At the DFT (r2SCAN) level, Sb on Al's site at the Sb core of the 30° Shockley partial in cubic aluminum antimonide (AlSb) in No. 216 (Burgers vector 1/6⟨112⟩, line along ⟨110⟩, glide plane (111), core structure: glide set, with its core atoms paired along the line, one defect per 17.5 Å of line) shows a distance from Sb to its nearest atom (at the core, charge -2) of 2.85 Å, a Löwdin charge of Sb (at the core, charge -2) of 0.23 e, a distance of its best site from the core's centre (charge -2) of 2.2 Å and an excess Voronoi volume of its best site in the clean core (charge -2) of 6.5 %.
At the DFT (r2SCAN) level, antimony interstitial in amorphous La2O3 (in the +2 charge state, mean over the most stable site of each cell) (remark: this method missed its lab check; a learned potential made the glass) shows a distance from Sb to its nearest atom of 1.98 Å.